First-principles data

| compound | symmetry | method | remark | result |
|---|---|---|---|---|
| Na<sub>4</sub>MgSi<sub>2</sub>Se<sub>6</sub> | C2 | DFT (r2SCAN) | - | u<sub>rms</sub>(Na) along a at 298 K 0.153 Å; root mean square displacement (RMSD) of Na along the crystallographic b axis at 298 K 0.157 Å; √⟨u_c²⟩ of Na at 298 K 0.154 Å; u<sub>rms</sub>(Mg) along a at 298 K 0.120 Å; root mean square displacement (RMSD) of Mg along the crystallographic b axis at 298 K 0.118 Å; √⟨u_c²⟩ of Mg at 298 K 0.130 Å |
| Sr<sub>2</sub>LaIrO<sub>6</sub> | P2<sub>1</sub>/c | DFT (r2SCAN) | has imaginary modes | most imaginary phonon frequency -218 cm⁻¹ |